At the ωB97X-D3(BJ) level, the Ta(CH3)(NH2)2Cl2···NH3 precursor complex on the gas-phase protolysis pathway to Ta(NH2)3Cl2 + CH4 (S = 0) shows a d(Ta–C) for the bond broken by the reaction of 2.20 Å, a Mayer bond order for the tantalum–carbon bond that undergoes cleavage in the reaction of 1.01, a d(H–N) for the bond broken by the reaction of 1.01 Å, a Mayer bond order for the hydrogen–nitrogen bond that undergoes cleavage in the reaction of 0.96, a Ta–N distance (bond formed in the reaction) of 2.36 Å and a Mayer bond order (MBO) of the Ta–N bond created during the reaction of 0.42.